Simulation summary

Q: What does r2SCAN on r2SCAN+rVV10 geometries give for a C atom (in C10H12HfLaO3; bonded to H, 2 C and La; one of 10 alike) of the adsorbed product of the step Hf-O-H* + LaCp3 → Hf-O-La(C5H5)2* + CpH (earlier: HfCl4 binds at O-H and loses Cl as HCl, then H2O replaces the grafted group's Cl with OH, releasing HCl (three times)) on α-cristobalite SiO2(101) with 4.9 single silanols per nm² (coverage 0.61 per nm²) (remark: the product may have lower forms; less sure, as electrons probably drifted into a level that the hole pulls down)?
A: The Q_Bader of C (final state, incl. core-hole charge) is -1.28 e and the increase in the adsorbate's Bader electron population with the core hole (an overestimate of the charge transfer) is 0.07.